[PBEsol] Ag2CdSiS2Se2 (Fmm2): orientationally averaged effective hole mass (harmonic average) = 0.630 m0, arithmetic mean of the Voigt and Reuss shear moduli = 16.79 GPa, Young's modulus (Voigt–Reuss–Hill average) = 46.25 GPa, Hill-averaged Poisson ratio = 0.377, isotropic aggregate VP = 4.062 km/s
[HSE03] AsN6PZn4 (Cm), +2% biaxial strain parallel to (010), zero out-of-plane strain: calculated bandgap energy = 2.93 eV
[r2SCAN] ordered ScAl0.25Ga0.75 (Cm), at a pressure of 10 GPa (remark: without LO-TO splitting): highest phonon wavenumber at q = 0 (without LO–TO splitting) = 385 cm^-1
[PBEsol] ordered Hf0.5Ti0.5Ag (P4mm): calculated bandgap energy = 0.00 eV